First-principles data

formula & space group & case & method & remark & result \\
\hline
cubic perovskite CsCaCl3 & Pm-3m & +1.5% biaxial strain in the (110) plane & GW (G0W0 from PBE) & - & calculated band gap 7.74 eV \\
HfGe$_{3}$Si$_{2}$N$_{8}$ & Pm, no. 6 & - & MACE-MPA-0 (machine-learned potential) & - & volume 12.6 Å³/atom \\
PtCo & C2/m, no. 12 & - & MACE-MPA-0 (machine-learned potential) & - & bulk modulus 236 GPa \\
Pb$_{2}$HfTiO$_{6}$ & P4mm, no. 99 & - & r²SCAN & - & hole mass (harmonic mean over directions) 0.560 m_e; shear modulus (Hill average) 50.85 GPa; Young's modulus (Hill average) 133.8 GPa; elastic constant C11 268.2 GPa; elastic constant C12 82.19 GPa \\
In$_{3}$AlP$_{4}$ & P-43m, no. 215 & +1.2% biaxial strain in the (001) plane & r²SCAN & without LO-TO splitting & top optical phonon 388 cm-1 \\
TaWTe$_{4}$ & P-6m2, no. 187 & - & DFT-LDA & - & density of states within about 0.2 eV of the Fermi level 0.552 states/eV per atom \\
PtNiGeSi & Pmn2$_{1}$, no. 31 & - & DFT-LDA & doubtful: it includes the strain energy of another functional's geometry & energy of formation -0.54 eV/atom \\
Cs$_{2}$In$_{2}$Br$_{3}$Cl$_{3}$ & Fmm2, no. 42 & - & GGA-PBEsol & - & hole mass (harmonic mean over directions) 0.498 m_e \\
Sc3TiO6 & P-62m & - & r²SCAN & - & net moment 0.08 μB/atom \\
BaZn2Si2 & Imm2 & - & GGA-PBE & - & density of states within about 0.2 eV of the Fermi level 0.258 states/eV per atom \\
V$_{2}$MoO$_{8}$ & - & two-dimensional crystal, +1% uniaxial strain along a shortest lattice vector & rSCAN & doubtful & electron affinity 7.27 eV \\
MoWO6 & P4/mmm & +1.5% biaxial strain in the (001) plane & GGA-PBEsol & - & lowest optical phonon at the zone centre (negative if imaginary) -422.5 cm⁻¹ \\
AlNO$_{4}$ & P3$_{1}$21, no. 152 & - & GGA-PBE & doubtful: it includes the strain energy of another functional's geometry & energy of formation -0.91 eV/atom \\
Sc2NbVGa4Sb4 & C222 & - & PET-OMat-S (machine-learned potential) & without LO-TO splitting & top optical phonon 255 cm-1 \\
Fe$_{2}$Co$_{3}$Pt$_{3}$ & P-4m2, no. 115 & - & GGA-PBEsol & - & density of states within about 0.2 eV of the Fermi level 0.833 states/eV per atom; spin polarisation near the Fermi level -44.80 %; largest spin moment on one atom 2.907 μB \\
Ga$_{2}$B$_{3}$N$_{3}$As$_{2}$ & Cm, no. 8 & - & GGA-PBE & - & calculated smallest direct gap 0.916 eV \\